Calculated properties

hybrid DFT (HSE06) gives silicon-site chromium in α-quartz SiO2 (space group P3221, trigonal) (total magnetic moment 2 μB for q = 0 and 3 μB for q = -1) (remark: such barriers missed their lab check, and real ones can be far lower) a Marcus-theory energy barrier to electron capture, initial charge 0 of 0.36 eV, a height of the crossing point above the initial-state minimum in the configuration coordinate diagram, hole capture at q = -1 of 2.03 eV and a Marcus-theory energy barrier to hole capture, initial charge -1 of 1.49 eV.

harmonic transition-state theory on rev-vdW-DF2 predicts that CH3N* → CH3* + N* on the Hf/N-terminated HfN(100) surface (remark: this method missed its lab check on barriers; the program warned about an electronic state) has a log10 kf(200 °C) in s⁻¹ of -8.9, a log10 kf(300 °C) in s⁻¹ of -5.3, a log10 kf(400 °C) in s⁻¹ of -2.7 and a log₁₀(k_−1/s⁻¹), reverse step, per site with θ = 1 for each reacting adsorbate, T = 300 °C of -1.4.

DFT (r2SCAN) gives rhombohedral InGaZnO4 (R3m) with B substituting for 25% of the In (3.1×10²¹ dopants per cm³) (crystal with separate Ga and Zn layers, neutral dopants in a periodic supercell, undoped r2SCAN lattice parameters, Cs site symmetry, without SOC) (remark: not checked against measurements; the host is distorted throughout the cell) a doping-induced valence band edge shift (aligned at the host cores) of 0.018 eV, a spectral weight retained by the valence band edge of 84 %, a proportion of the VBM wavefunction residing on B of 0.1 %, a conduction-band shift ΔEc relative to the undoped crystal, aligned at the host cores of 0.195 eV, an unfolded spectral weight of the conduction band minimum of 89 % and a B character at the bottom of the conduction band of 1.0 %.

RPBE gives an Hf3≡O• dangling bond near the a-HfO2/1L WS2 interface (1.4 Å into the amorphous HfO2 from interface 2, total charge 0, reaction: O-H + H′2 → O-H′ + HH′) (remark: one path at one site in one model; not checked against measurements) an energy of the initial state with respect to a lone neutral passivated site and a free H2 molecule of 0.87 eV and a product-state energy referenced to the isolated neutral passivated defect and gaseous H2 of 0.87 eV.

r²SCAN on HSE06 geometries predicts that gallium-site iron in beta-Ga2O3 (charge 0, spin 5/2, on the Ga site with 6 O at a mean 2.00 Å, about Cs symmetry, nucleus: O with 2 Ga at 1.83 Å and 1 Fe at 1.96 Å, 1.96 Å from the atom with the most spin) (remark: in a test radical the isotropic part was over 25% off the all-electron value) has a ¹⁷O A_iso of -18.1 MHz and a ¹⁷O dipolar hyperfine coupling T (A∥ = a_iso + 2T) of -1.84 MHz.

rev-vdW-DF2//r²SCAN+rVV10 gives the reaction RuO3(OH)* + H2 → RuHO2(OH)2* on amorphous HfO2 with 6.7 OH per nm², carrying the product of O-H* + RuO4 → O-RuO3(OH)* (1.19 nm² periodic slab model) (remark: not checked against measurements; its electronic state is in doubt; one patch of a glass that a learned potential made; other bonds change too) a transition-state energy relative to the adsorbed state of 2.00 eV and a saddle-point energy relative to the isolated reactants of 1.88 eV.

PBE0-D3(BJ) predicts that the gas-phase reaction PMe3 + NH3 → PMe2(NH2) + CH4 has an imaginary frequency of the transition state (absolute value) of 462 1/cm, a breaking N-H bond length in the transition state of 1.060 angstrom, a breaking P-C bond length in the transition state of 2.398 angstrom, a r‡(C···H), forming of 1.820 angstrom and a r‡(P···N), forming of 1.890 angstrom.

DFT-PBEsol gives substitutional scandium in 3C-Ag (remark: this method missed its lab check) a relaxation volume of 3.7 Å³, a slope of the defect formation energy versus biaxial strain in the (111) plane (tensile positive) of -30 meV/% and a strain coefficient of the formation energy for uniaxial stress along [100], tension positive of -4 meV/%.

r²SCAN+rVV10 gives the etch step (*Si)2Si(OH)2 + H2O(g) + NH3(g) → (*Si)Si(OH)3 + *SiH + NH3(g) (H2O breaking the Si-Si back bond, with NH3 as the proton's relay; once the site has reacted with 1 H2O) on (111) surface of silicon with one H atop every top-layer Si atom (in-plane supercell area: 1.15 nm2) (remark: not checked against measurements) a total binding energy of the two co-adsorbed molecules before reaction (negative if bound) of -0.98 eV, a reaction energy from the separated reactants to the separated products of -0.79 eV, a reaction energy from the separated reactants to the adsorbed products, before desorption of -1.37 eV and a product desorption energy of 0.58 eV.

transition-state theory on rev-vdW-DF2//r²SCAN+rVV10 predicts that the reaction C6H15O3Si* + H2O → Si(nPr)(OMe)3 + OH* at a full inhibitor layer of trimethoxy(propyl)silane (bound by Si(nPr)(OMe)3 → SiC6H15O3* + ½ H2; 1.9 per nm²) on bare Ru(0001) slab (1.57 nm² slab cell, gas phase at 10 Pa) (remark: r2SCAN+rVV10 missed its lab check on layers' densities and losses) has an Arrhenius activation energy at 250 °C, relative to the adsorbed state of 0.83 eV, a log10(k/s⁻¹) from the adsorbed state at 250 °C of 4.5, a base-10 logarithm of the reverse rate coefficient in s⁻¹ at 250 °C of 1.0, an Arrhenius activation energy of the gaseous product's desorption step, 250 °C of 0.86 eV, a log10 of the rate coefficient for desorption of the gaseous product in s⁻¹ at 250 °C of 12.2 and a log10 of the reaction probability per surface collision at 250 °C of -10.8.

r²SCAN+rVV10 with HSE06 band edges gives the tantalum interstitial in 2H-MoSe2 (dopant-favourable growth limit, μ_Ta − μ_Ta(elemental) = -0.58 eV) (remark: a lower state may be missing; not checked against measurements) a formation energy at the VBM for charge state -3 of 9.36 eV and a defect formation energy at mid-gap of 4.65 eV.

DFT (r2SCAN) predicts that a Ga atom (bonded to 5 O; 2.27 Å from the defect) at interstitial H (charge -1; as a hydroxyl; nearest metals Ga at 2.3 Å, Ga at 2.4 Å, In at 2.6 Å, Ga at 2.8 Å and Ga at 3.0 Å) in amorphous indium-gallium oxide (1:5 In:Ga) (remark: such values missed their lab check; a learned potential made the glass; metals trap two of the electrons, and in HSE06 such forms are almost never as stable as charge +1) has a ⁷¹Ga C_Q of -30.3 MHz and an asymmetry parameter η of the electric field gradient tensor of 0.75.

LAK + Boltzmann transport with a constant mean free path predicts that epsilon-TiH2 (space group I4/mmm, tetragonal) (crystal structure from r2SCAN) (remark: the same calculation in r2SCAN missed its lab check) has a nH(295 K) from the magnitude of the mean Hall coefficient of 2.22 ×10²² cm⁻³ and a Hall mobility per nm of mean free path at 295 K of 1.83 cm²/(V s).

DFT (r2SCAN) gives a Zn atom (bonded to 4 O; 2.07 Å from the defect) at an O vacancy (charge 0; the missing O was bonded to 1 In, 2 Ga and 1 Zn; nearest metals In at 1.7 Å, Ga at 2.0 Å, Zn at 2.1 Å, Ga at 2.2 Å and In at 3.7 Å) in amorphous In-Ga-Zn oxide (In:Ga:Zn = 3:1:2) (remark: not checked against measurements; a learned potential made the glass; it may ionize in a larger cell; with the core hole its sign may differ) a Zn 1s XPS binding energy shift (initial-state approximation) referenced to the mean of all Zn sites in the defect-free film of 0.72 eV and an initial-state contribution to the Zn 1s binding energy shift, referenced to the same atom with no defect present of 0.82 eV.

ωB97M-V/SMD//B3LYP-D4 predicts that Si–H cleavage of Si(OH)3-H by F⁻ (in water) (extra explicit waters: 3, etchant: 1 M, mechanism: associative) (remark: this method missed its lab check) has a ΔEel(separated reactants → reactant complex) of -62.5 kJ mol⁻¹, an electronic energy of transition state 1 (silicon–fluorine bond formation) referenced to the infinitely separated reactants of -38.0 kJ mol⁻¹, an electronic energy of intermediate 1 (adduct) referenced to the infinitely separated reactants of -50.9 kJ mol⁻¹, an electronic energy of the second transition state (Si–H bond breaking) with respect to the isolated reactants of 9.2 kJ mol⁻¹, an electronic energy of the second intermediate (bond cleaved, new group on the central atom) relative to the separated reactants of -11.9 kJ mol⁻¹ and an electronic energy ΔE of the third TS (transfer of H) measured from the isolated reactants of -7.9 kJ mol⁻¹.

harmonic transition-state theory on rev-vdW-DF2 predicts that NbF2* → NbF* + F* on the Si-terminated NbSi2(10-12) surface (remark: this method missed its lab check on barriers; the surface itself rearranges; the saddle has no imaginary mode on a rigid slab) has a log10 kf(200 °C) in s⁻¹ of 7.7, a log10 kf(300 °C) in s⁻¹ of 8.6 and a log10 kf(400 °C) in s⁻¹ of 9.2.